DFT results

- tetragonal Pd2NiO3 (P42/mmc): r2SCAN+U density 7.35 g/cm³, energy above competing phases 86 meV/atom, states at Fermi level 0.09 per eV per atom
- orthorhombic K3OsNb2O12B2 (Ima2): r2SCAN meta-GGA volume 12.9 Å³ per atom
- orthorhombic SnHfCoO6 (Pna21): r2SCAN+U+rVV10 largest atomic moment 0.91 μB, magnetisation 0.00 T, lead of parallel spins over the best other order -6 meV per magnetic atom
- monoclinic CuFeYGe2 (P21/m): DFT (PBEsol) volume 16.0 Å³ per atom
- monoclinic Cd2Mg3O5 (P21/m): r2SCAN meta-GGA density 5.72 g/cm³, energy above competing phases 58 meV/atom, cohesive energy 4.38 eV/atom
- monoclinic ZrPdCoO6 (P21): r2SCAN+U energy of formation -1.71 eV per atom
- cubic CrTi7C8 (Fm-3m): r2SCAN meta-GGA shear modulus 171 GPa, Young's modulus 420 GPa
- cubic Sn3Mn8Nb4Ge (Pm-3m): r2SCAN meta-GGA net moment 1.36 μB per atom
- tetragonal PtMn2Te (I4/mmm): r2SCAN+rVV10 volume 20.4 Å³ per atom
- tetragonal SnInSb (I-4m2): r2SCAN+rVV10 net moment 0.00 μB per atom
- half-Heusler RuZrSb: r2SCAN meta-GGA volume 21.0 Å³ per atom
- tetragonal Ag3As2 (P4/mmm): r2SCAN+rVV10 net moment 0.00 μB per atom